Q: What does GGA-PBEsol give for SrMg2Zn2O5 (C2/m) (remark: doubtful)?
A: The hole mass (harmonic mean over directions) is 1.067 m_e.

Task: estimate the GGA-PBEsol result for a neutral manganese-site vacancy in MnPd7 (Fm-3m) (simulation box of 32 atoms) (remark: not the ground state).
Answer: mean outward shift of the defect site's first shell of neighbours -0.013 Å and largest shift of a host atom 0.013 Å

Q: What does GGA-PBEsol give for nickel-site copper in YbNiSb (F-43m) (substituted fraction x = 1/8) (remark: doubtful)?
A: The substitution energy is -0.04 eV.

Task: estimate the LDA result for a nanosheet of Pt2Se3Te (P2/m) (layer count 2).
Answer: work function 5.13 eV

Q: What does AM05 give for D88 Zr5Si3?
A: The density of states within about 0.4 eV of the Fermi level is 0.539 states/eV per atom.

Task: estimate the r2SCAN+rVV10 result for Ti3Cu4Ge2 (P-62m) (remark: doubtful: it includes the strain energy of another functional's geometry).
Answer: formation energy -0.40 eV/atom

Q: What does HSE give for the (101) Mg2Rh2Zn surface (P4/mbm) (13.2 Å thick layer) (remark: doubtful: it includes the strain energy of another functional's geometry)?
A: The surface energy is 1.66 J/m2.

Q: What does GGA-PBEsol give for the (110) Co2Pt2NiAl surface (P4mm) (7.6 Å thick layer)?
A: The work function is 5.08 eV.